rev-vdW-DF2 gives ZrGeTe4 (Cmc21) a calculated min. direct gap of 0.26 eV.
PBEsol gives NaLi2Br3 (Cmc21, orthorhombic) a mass density of 2.81 g/cm^3.
phonons alone in r2SCAN, at 300 K gives CaRuB4 (Cmmm, orthorhombic) a mean free path of conduction electrons at 300 K with the r2SCAN meta-GGA of 7.4 nm.
r2SCAN+rVV10 predicts that YSeS (P21/c, monoclinic) has a mass density of 5.19 g/cm^3, a formation energy ΔEcp relative to the most competing phases of 30 meV per atom, an E_coh of 5.31 eV per atom and a DOS at EF of 0.08 per eV per atom.